Computed values

* Mn2TiSe3 [Pm]: r²SCAN+rVV10 Fermi-level DOS projected onto Mn 3d orbitals (per eV per Mn atom) 0.23, Fermi-level DOS projected onto Ti 3d orbitals (per eV per Ti atom) 1.14, Fermi-level DOS projected onto Se 4p orbitals (per eV per Se atom) 0.10
* La6YIn2 [C2/m, No. 12]: r²SCAN shortest La–La bond length 3.10 Å, first-neighbor distance r(Y–In) 3.37 Å
* Mn2NiGaC [P4/mmm]: r²SCAN magnitude of the Ni quadrupole coupling constant 11.8 MHz, Ni NQR frequency ν_NQR (highest line) 5.90 MHz, principal EFG component Vzz at the Ga site 4.23 ×10²¹ V/m², ηQ(Ga) 0.66, magnitude of the Ga quadrupole coupling constant 17.5 MHz, Ga NQR frequency ν_NQR (highest line) 9.38 MHz
* LaMnF7 [P2_1/c, No. 14]: r²SCAN+U shifted to the HSE06 gap real part of the refractive index for E ∥ b at 589 nm 1.61, RI at 589 nm (close to the ab-plane normal) 1.62, refractive index at 589 nm in a direction 8° from the a axis 1.63
* YMgNi2Ge2 [P-3m1, No. 164]: r²SCAN 4p orbital population per Ge atom (occupied states) 3.5, band center ε_4p − EF of occupied Ge states -3.25 eV
* K2C3O5N4 [P21/c]: r²SCAN n-type DOS effective mass 9.4 m_e, Nc at 300 K 7.2e+20 cm⁻³, energy separation to the next conduction band 0.00 eV, mh 4.2 m_e, m*_DOS,h 7.3 m_e, effective density of states at the valence band edge at 300 K 4.9e+20 cm⁻³
* Y2Pd3Ag2 [C2/m]: r²SCAN bare plasma frequency ωpl 3.85 eV, root-mean-square Fermi velocity 5.51 ×10⁵ m/s, ρλ 19.3 ×10⁻¹⁶ Ω m², ωp,min 3.44 eV, Drude plasma energy (maximum over directions) 4.12 eV, ρλ product along the best axis 16.3 ×10⁻¹⁶ Ω m²
* Mn4(C2O4)(PO4)2·2H2O [P2_1/c, No. 14]: r²SCAN+U+rVV10 C11 96.2 GPa, C12 35.3 GPa, C13 53.9 GPa, C22 123 GPa, C23 49.4 GPa, C33 115 GPa